Simulation summary

tetragonal TiCo$_{2}$Ni$_{3}$Al$_{4}$ (P4mm), zinc replacing aluminum (site 3 of 4), 1/16 substitution by DFT-PBEsol -> density of states N(E) averaged over approximately E$_{F}$ ± 0.4 eV 0.669 states/eV per atom